Within PBE0-D3(BJ)//ωB97X-D3(BJ), the gas-phase ion-pair formation e⁻ + InMe3(NMe3) → InMe2(NMe3)⁺ + CH3⁻ + e⁻ (remark: not checked against measurements) is found to have a thermochemical threshold at 0 K of 7.71 eV. the gas-phase dissociative electron attachment e⁻ + SiEt(OMe) → Si(OMe)⁻ + C2H5 was studied in B2GP-PLYP-D3(BJ)//ωB97X-D3(BJ) (remark: not checked against measurements), where its thermochemical threshold at 0 K equals 2.48 eV. electron-impact cracking of MoClBr gas to MoBr⁺ + Cl + 2e⁻ was studied in r2SCAN-D4//ωB97X-D3(BJ) (remark: not checked against measurements), where its thermochemical threshold at 0 K equals 12.18 eV. the loss of F⁻ from ScF2 on gas-phase electron attachment to leave neutral ScF was studied in PBE0-D3(BJ)//ωB97X-D3(BJ) (remark: not checked against measurements), where its thermochemical threshold at 0 K equals 3.22 eV. electron-impact cracking of CFBrI gas to CFI⁺ + Br + 2e⁻ was studied in r2SCAN-D4//ωB97X-D3(BJ) (remark: not checked against measurements), where its thermochemical threshold at 0 K equals 11.40 eV. Within PBE0-D3(BJ)//ωB97X-D3(BJ), the gas-phase dissociative ionization e⁻ + SiH(OMe)2 → Si(OMe)2 + H⁺ + 2 e⁻ (remark: not checked against measurements) is found to have a thermochemical threshold at 0 K of 15.41 eV. dissociative electron ionisation of an isolated Mo(C4H6)(CO)2 molecule into Mo(C4H6)(CO)⁺, neutral CO and 2 outgoing electrons (ligand: butadiene) was studied in PBE0-D3(BJ)//ωB97X-D3(BJ) (remark: not checked against measurements; a ground state's spin is unsure), where its thermochemical threshold at 0 K equals 8.66 eV. the gas-phase dissociative ionization e⁻ + Ru(dmbd) → Ru + dmbd⁺ + 2 e⁻ (dmbd: 2,3-dimethylbutadiene) was studied in r2SCAN-D4//ωB97X-D3(BJ) (remark: not checked against measurements; an atom's spin-orbit lowering may be too small), where its thermochemical threshold at 0 K equals 10.70 eV.